[In(C₂H₃N₃)(OH)(H₂O)₄]²⁺ complex in water, octahedral, singlet, ligand bound by 1 ring N, protonated at ring N; ligand, in any protonation state: 1,2,4-triazole
functional: B3LYP-D4/C-PCM with 12 explicit outer waters
mean bond length from In to the ligand's ring N: 2.235 Å
mean bond length from In to hydroxide: 2.093 Å
mean bond length from In to water: 2.240 Å
number of hydrogen bonds donated to the outer waters: 9
number of hydrogen bonds accepted from the outer waters: 3

aqueous-phase [In(C₃H₃NS)(H₂O)₅]3+, octahedral, singlet, ligand bound by 1 ring N; ligand, in any protonation state: thiazole
functional: B3LYP-D4/C-PCM with 12 explicit outer waters
mean bond length from In to the ligand's ring N: 2.216 Å
mean bond length from In to water: 2.213 Å
number of hydrogen bonds donated to the outer waters: 10
number of hydrogen bonds accepted from the outer waters: 1